We ran hybrid DFT (HSE06) on Si4CSnGe2 (space group #8) (remark: doubtful: the cell and its end members may not have kept one structure) and found that its E_mix (ref. Si4CGe3 and Si4CSn3, both Cm) is 72.93 meV atom⁻¹.